Crystal & System & Functional & Remark & Initial-state Zn 1s core-level binding energy shift relative to the Zn average in the defect-free film [eV] & Initial-state Zn 1s core-level binding energy shift relative to the same atom in the defect-free structure [eV] \\
\hline
amorphous InGaZnO4 of low density (5.24 g/cm³) & Zn atom (with a share of the trapped electrons; neighbours O at 1.95 and 2.18 Å; H at 1.97 Å; nearest metal In at 2.61 Å; 1.47 Å from the defect) at an O vacancy holding one H (charge -1; as H on metal; the missing O was bonded to 1 In, 1 Ga and 1 Zn; nearest metals Zn at 1.5 Å, Ga at 1.9 Å, In at 2.2 Å, Zn at 2.7 Å and In at 3.1 Å) & r²SCAN & not checked against measurements; a learned potential made the glass; metals trap two of the electrons, and in HSE06 such forms are almost never as stable as charge +1; without the cell's charged background, about 0.2 eV higher per unit of positive charge; with the core hole its sign may differ & 1.34 & 0.83 \\